Computed values

P penetration into Ru(101̄1), 1.5 P atoms/nm² coverage, out of the favoured surface site into the favoured site 2.15 to 4.3 Å below the surface
functional: r2SCAN+rVV10 on rescaled rev-vdW-DF2 geometries
remark: not checked against measurements; the saddle leads to a state with a displaced host atom
ZPE-uncorrected overall barrier: 6.05 eV

monoclinic ZrO2 [P21/c], C on O's site next to Nb on Zr's site, charge 0, spin 1/2, on the O site with 4 Zr at a mean 2.21 Å, about C1 symmetry, nucleus: O with 3 Zr at 2.15 to 2.27 Å and 1 Nb at 2.23 Å, 2.54 Å from the atom with the most spin
functional: DD-PBE0 on HSE06 geometries
remark: this charge is never the stable one
isotropic hyperfine interaction with the oxygen-17 nucleus: -23.8 MHz
¹⁷O anisotropic hfi parameter (A∥ − a)/2: -10.5 MHz
¹⁷O nuclear quadrupole coupling e²Qq/h: -1.68 MHz
atomic spin population (Voronoi partitioning): 0.065 electrons

Mn at the Rh(111)/bcc Ta(110) coincidence interface, one solute per 0.75 nm² of interface, lattice-matched at 6:5 surface cells with a 19.5° twist, mismatch strain of -0.4% and -2.4% taken up by Ta
functional: RPBE
remark: not checked against measurements; an idealized interface, with no sites tried inside the Ta
lowest segregation energy, referenced to a substitutional site in bulk Rh (negative values favour segregation): -0.05 eV

amorphous phase of In-Ga-Zn-O with 2:1:1 cation stoichiometry, random atom, no defects introduced
functional: HSE06 ΔSCF on r2SCAN geometries
remark: not checked against measurements; a learned potential made the glass
mean core-level binding-energy shift ΔE_B of O 1s (7 sites bonded to 3 In and 1 Ga, zero at the O average of the defect-free film): 0.17 eV
average O 1s binding energy shift of the 7 O atoms coordinated by 4 In, with respect to the O average in the defect-free film: -0.19 eV
O 1s ⟨ΔE_b⟩ over the 4 sites with bonds to 1 In, 2 Ga and 1 Zn (zero at the mean O binding energy of the film without defects): 0.61 eV

TaC [Fm3̄m], one Ar atom captured by the C monovacancy, 6 Ta and 12 C around the argon atom
functional: r2SCAN meta-GGA
d_min(Ar-Ta): 2.56 Å
d_min(Ar-C): 3.14 Å
Ar offset from the closest perfect-lattice C position (a vacancy): 0.00 Å

pre-reactive complex for the protonolysis reaction AlFI₂ + HI → AlI₃ + HF in the gas phase, calculated as a singlet
functional: r2SCAN-D4//ωB97X-D3(BJ)
remark: not checked against measurements
enthalpy relative to the separated reactants at 298 K: -30.9 kJ/mol

amorphous phase of In-Ga-Zn-O with 1:4:1 cation stoichiometry, In atom (bonded to 5 O; 3.99 Å from the defect) at an O vacancy holding two H (charge +2; as one H on metal and a hydroxyl; the missing O was bonded to 2 Ga and 1 Zn; nearest metals Ga at 1.8 Å, Ga at 1.9 Å, Zn at 2.6 Å, Ga at 2.9 Å and Ga at 3.7 Å)
functional: LAK on r2SCAN geometries
remark: such values missed their lab check, which had only other elements; a learned potential made the glass
C_Q (e²qQ/h) of ¹¹⁵In: -134 MHz

GeO2 on Ge(001), O atom (bonded to 2 Ge at 1.72 to 1.76 Å with an angle of 152°; 1.7 Å from the defect's centre; 5.3 Å into the amorphous GeO2 from the other interface) at a Ge dangling bond (backed by three O) (charge +1; 4.4 Å into the amorphous GeO2 from the interface) in a stack
functional: HSE06 hybrid DFT
remark: one small model of the interface; atoms move off their sites
O IAO charge (ground state): -0.83 e

corundum (Al₂O₃), nearest-neighbor Ca_Al–Y_Al pair, ground-state configuration in each charge state
functional: DD-r2SCAN
remark: not checked against measurements
transition level ε(0/-1) measured from the VBM: 2.19 eV
pressure dependence of the (0/-1) level above E_V, d(E_T − E_V)/dP: 2 meV/GPa
pressure coefficient of the depth of the (0/-1) charge transition level below the conduction band edge: 48 meV/GPa

Mo(211) + 2.1 S/nm² (adsorbed on the bare surface), 0.97 nm² surface cell
functional: rev-vdW-DF2//r2SCAN+rVV10
remark: r2SCAN+rVV10 missed its lab check on level shifts; r2SCAN+rVV10's magnetism here may be an artefact
work function Φ: 4.49 eV
work function change relative to the unmodified surface: 0.14 eV

ScAl [Pm-3m], Ni migration by the vacancy mechanism, on Sc's site, paired with a vacancy of Sc
functional: RPBE on r2SCAN geometries
remark: not checked against measurements; the whole cell distorts, so it may depend on the cell's size; an upper bound; activation energies built on it missed their lab check
migration energy for three-dimensional diffusion: 1.57 eV
energy of the highest solute–vacancy exchange transition state above the lowest-energy solute–vacancy pair: 1.38 eV

Al(CH3)3 adsorbed on Al/Sc-terminated Al3Sc(111) precovered with 4.3 N(CH3)2 per nm², 1.16 nm² cell
functional: r2SCAN+rVV10//rev-vdW-DF2
remark: the same calculation in rev-vdW-DF2 missed its lab check on clean surfaces; the surface itself rearranges
energy of adsorption (negative = exothermic): -0.92 eV